Computed values

With r2SCAN+rVV10, we obtain for CaUAs2 [R-3m] a NN U–As separation of 2.90 angstrom and a NN Ca–As separation of 3.02 angstrom.

With r2SCAN+rVV10, we obtain for C14H10N2O5 [P2_1, #4] a NN H–O separation of 1.00 angstrom, a NN H–N separation of 1.02 angstrom, a NN C–H separation of 1.08 angstrom, a NN C–O separation of 1.23 angstrom, a NN O–N separation of 1.23 angstrom and a shortest C–C distance of 1.38 angstrom.

With DFT (r2SCAN), we obtain for Er2FeGa8 [P4/mmm, #123] a NN Fe–Ga separation of 2.47 angstrom, a shortest Ga–Ga distance of 2.61 angstrom and a NN Er–Ga separation of 2.96 angstrom.

With r2SCAN+rVV10, we obtain for Y10B2Br15 [P-1, #2] a NN Y–B separation of 2.47 angstrom and a NN Y–Br separation of 2.83 angstrom.